{"compound": "orthorhombic MgSbAs", "space_group": "#33", "method": "PET-OMat-S (machine-learned potential)", "bulk modulus K [GPa]": 37}